Calculations on interstitial Cu at the P core of the 30° Shockley partial in BP (F$\bar{4}$3m, cubic) (Burgers vector 1/6⟨112⟩, line along ⟨110⟩, glide plane (111), core structure: glide set, with its core atoms paired along the line, one defect per 12.8 Å of line) with HSE06 on r2SCAN geometries (remark: the same calculation in r2SCAN missed its lab check in Si; includes the potential of a charged line, which depends on the cell) yield a defect–dislocation binding energy at midgap E$_{F}$, q = -1 at the core and q = +1 in the bulk, positive for attraction of 1.44 eV and a defect–dislocation binding energy for q = +1, positive for attraction of 1.04 eV.

Calculations on Pt on Si's site at the Frank partial of vacancy type in Si (Fd$\bar{3}$m, cubic) (Burgers vector 1/3⟨111⟩, line along ⟨110⟩, fault plane (111), core structure: 5/7 ring, with every atom fourfold, one defect per 15.4 Å of line) with HSE06 on r2SCAN geometries (remark: the same calculation in r2SCAN missed its lab check) yield a binding energy to the dislocation (positive = attractive) at a Fermi level 0.17 eV above the VBM of 1.50 eV and a binding energy to the dislocation (positive = attractive) at a Fermi level 0.92 eV above the VBM of 1.93 eV.

Calculations on interstitial F at the C core of the 90° Shockley partial in SiC (F-43m) (Burgers vector 1/6⟨112⟩, line along ⟨110⟩, glide plane (111), core structure: glide set, with the double-period reconstruction, one defect per 12.3 Å of line) with r2SCAN (remark: this method missed its lab check in Si) yield a defect–dislocation binding energy at midgap E$_{F}$, q = 0 at the core and q = +1 in the bulk, positive for attraction of 3.32 eV, a defect–dislocation binding energy for q = +1, positive for attraction of 3.12 eV and a defect–dislocation binding energy for q = -1, positive for attraction of 2.34 eV.

With dielectric-dependent r2SCAN hybrid on r2SCAN geometries, we obtain for Au on Ga's site at the Ga core of the Frank partial of vacancy type in GaAs (F-43m) (Burgers vector 1/3⟨111⟩, line along ⟨110⟩, fault plane (111), lowest core structure found, one defect per 16.0 Å of line) (remark: the same calculation in r2SCAN missed its lab check in Si) a defect–dislocation binding energy at midgap E$_{F}$, q = 0 at the core and q = -1 in the bulk, positive for attraction of 1.79 eV.

With r2SCAN, we obtain for interstitial Zn at the As core of the 90° Shockley partial in AlAs (F$\bar{4}$3m, cubic) (Burgers vector 1/6⟨112⟩, line along ⟨110⟩, glide plane (111), core structure: glide set, with the double-period reconstruction, one defect per 16.1 Å of line) (remark: this method missed its lab check in Si; the core shifts or is rebuilt, so it depends on the defects' spacing) a defect–dislocation binding energy for q = 0, positive for attraction of 1.98 eV.

With HSE06 on r2SCAN geometries, we obtain for S on P's site at the In core of the Lomer edge dislocation in InP (F$\bar{4}$3m, cubic) (Burgers vector 1/2⟨110⟩, line along ⟨110⟩, glide plane (001), core structure: 5/7 ring, one defect per 16.7 Å of line) (remark: the same calculation in r2SCAN missed its lab check in Si; includes the potential of a charged line, which depends on the cell; the crystal between the cell's cores is strongly sheared) a binding energy to the dislocation (positive = attractive) at a Fermi level 0.59 eV above the VBM of 0.88 eV and a binding energy to the dislocation (positive = attractive) at a Fermi level 0.91 eV above the VBM of 0.88 eV.

Calculations on Sn on Zn's site at the perfect basal screw dislocation in ZnO (P6$_{3}$mc, hexagonal) (Burgers vector 1/3⟨11-20⟩, line along ⟨11-20⟩, core structure: shuffle set, in the middle of a six-membered ring, one defect per 12.9 Å of line) with r2SCAN (remark: this method missed its lab check in Si; the core shifts or is rebuilt, so it depends on the defects' spacing) yield a defect–dislocation binding energy for q = +2, positive for attraction of 0.42 eV.

Calculations on In on W's site at the 1/2⟨111⟩ 71° mixed dislocation in W (Im$\bar{3}$m, cubic) (b = 1/2⟨111⟩, line direction ⟨111⟩, slip plane (110), defect spacing of 8.2 Å along the line) with r2SCAN on PBEsol geometries (remark: this method missed its lab check) yield a dislocation binding energy E$_{b}$ (E$_{b}$ > 0 means attraction) of 1.20 eV.

Calculations on interstitial S at the 1/2⟨111⟩ screw dislocation in Ta (Im$\bar{3}$m, cubic) (dislocation with b = 1/2⟨111⟩ lying along ⟨111⟩, defect–image distance 8.5 Å along the line) with PBEsol (remark: the same calculation in r2SCAN missed its lab check) yield a dislocation binding energy E$_{b}$ (E$_{b}$ > 0 means attraction) of 0.83 eV.

With r2SCAN, we obtain for Sn on C's site at the Lomer edge dislocation in C (Fd$\bar{3}$m, cubic) (Burgers vector 1/2⟨110⟩, line along ⟨110⟩, glide plane (001), core structure: 5/7 ring, one defect per 10.1 Å of line) (remark: this method missed its lab check in Si; the crystal between the cell's cores is strongly sheared) a binding energy to the dislocation (positive = attractive) at a Fermi level 0.05 eV above the VBM of 8.83 eV and a binding energy to the dislocation (positive = attractive) at a Fermi level 3.5 eV above the VBM of 8.83 eV.